First-principles data

Formula; Space group; Case; Method; Result
CdHg2ZnTe4; P-4m2; +2% biaxial strain in the (110) plane; DFT-LDA; "strain energy 3.419 meV atom⁻¹; direction-averaged in-plane stress σip (positive for tension) 0.850 GPa"
scheelite-type CaMoO4; -; +2% equibiaxial strain in (110); GGA-PBEsol; "strain energy 4.096 meV atom⁻¹; direction-averaged in-plane stress σip (positive for tension) 2.525 GPa"
ordered In0.25Al0.75N; P3m1; +1.6% equibiaxial strain in (0001); WC; "strain energy 6.728 meV atom⁻¹; direction-averaged in-plane stress σip (positive for tension) 5.542 GPa"
SrAl4O7; C2/c; +2% uniaxial strain along [010]; r²SCAN; "strain energy 2.754 meV atom⁻¹; σ_uniaxial (tensile > 0) 3.412 GPa"
MgAgCl3; R-3; +4.5% equibiaxial strain in (0001); PET-OMAD-S+D3(BJ) (machine-learned potential); "strain energy 10.92 meV atom⁻¹; direction-averaged in-plane stress σip (positive for tension) 2.717 GPa"
InGaSTe; P-3m1; -1% biaxial strain in the (0001) plane; r2SCAN+D3(BJ); "strain energy 1.551 meV atom⁻¹; direction-averaged in-plane stress σip (positive for tension) -0.902 GPa"
cassiterite (SnO2); -; uniaxial strain ∥ [100]: +2.4%, transverse dimensions constant; rigid-ion Morse (force field); "strain energy 6.349 meV atom⁻¹; σ_uniaxial (tensile > 0) 6.940 GPa"
Ge3Si11; R3m; uniaxial strain ∥ [1-100]: +2.4%, transverse dimensions constant; PET-OMat-S (machine-learned potential); "strain energy 6.067 meV atom⁻¹; σ_uniaxial (tensile > 0) 3.791 GPa"